## MoTiN2 [P4/mmm]
RPBE results
E_f: -0.97 eV/atom

## Pb2CuCdO4 [P4/mmm]
rev-vdW-DF2 results
remark: doubtful: it includes the strain energy of another functional's geometry
E_f: -0.92 eV/atom

## Rb2Cs2PI [R-3m]
PET-MAD-S 1.6 (machine-learned potential) results
E_f: -0.82 eV/atom

## Hf3Ni20B6 [Fm-3m]
PBE results
E_f: -0.45 eV/atom

## ordered Ca0.5Sr0.5O2 [C2/m]
PBEsol+D3 results
remark: doubtful: it includes the strain energy of another functional's geometry
E_f: -2.16 eV/atom

## Ti4B3C [Pm]
PET-OMAD-S (machine-learned potential) results
E_f: -0.87 eV/atom

## AlBP2 [C2/m]
PBE results
E_f: -0.03 eV/atom

## ZnSn2O5 [Cmcm]
PBE results
E_f: -1.53 eV/atom

## SnHf5N8 [F-43m]
PBEsol results
remark: doubtful: it includes the strain energy of another functional's geometry
E_f: -1.48 eV/atom

## In6PAs2Sb3 [Pm]
SCAN results
remark: doubtful: it includes the strain energy of another functional's geometry
E_f: -0.22 eV/atom

## Ba2AuSbS4 [Pmmm]
PET-OMAD-S (machine-learned potential) results
E_f: -0.94 eV/atom

## Bi2RuAlO6 [P4/mmm]
r²SCAN results
remark: doubtful: it includes the strain energy of another functional's geometry
E_f: -1.53 eV/atom

## CrNi6Al [P4/mmm]
MACE-MPA-0 (machine-learned potential) results
E_f: -0.23 eV/atom

## HfZr3O8 [P-42m]
r²SCAN results
E_f: -3.80 eV/atom

## ZrSi5Ge5C [Cm]
LAK results
remark: doubtful: it includes the strain energy of another functional's geometry
E_f: 0.11 eV/atom

## TiSiO4 [Pmma]
r²SCAN results
E_f: -3.11 eV/atom

## MgMnSeTe [Pmm2]
WC results
remark: doubtful: it includes the strain energy of another functional's geometry
E_f: -0.56 eV/atom

## Sc3InGaN5 [R3m]
revTPSS results
remark: doubtful: it includes the strain energy of another functional's geometry
E_f: -1.15 eV/atom

## InSc4Al2N7 [I4mm]
PBE results
E_f: -1.27 eV/atom

## Al2SiO5 [Cmcm]
PBE+D3 results
E_f: -2.86 eV/atom
expt.: Al2SiO5 (sillimanite, Pnma): formation enthalpy -2587.8 kJ/mol (298 K, adjusted within uncertainties for consistency among polymorphs, calorimetry and phase equilibria)

## Bi2MnFeO6 [P4/mmm]
PBE results
E_f: -1.19 eV/atom

## In5GaNAs5 [Cm]
PBE+SOC results
remark: doubtful: it includes the strain energy of another functional's geometry
E_f: -0.12 eV/atom

## ordered InP0.5Sb0.5 [P-4m2]
PET-OMat-S (machine-learned potential) results
E_f: -0.13 eV/atom

## KScMg2F8 [Cm]
PBE results
E_f: -3.44 eV/atom